{"formula": "AgNbO3 (silver niobium oxide)", "sg": "Pm-3m, #221", "xc": "DFT (r2SCAN)", "remark": "has imaginary modes", "most imaginary phonon frequency [cm-1]": -191, "highest phonon frequency [cm-1]": 933, "highest longitudinal phonon frequency at gamma [cm-1]": 800}
{"formula": "BaLaMgSbO6", "sg": "F-43m", "xc": "DFT (r2SCAN)", "remark": "has imaginary modes", "most imaginary phonon frequency [cm-1]": -181, "highest phonon frequency [cm-1]": 763}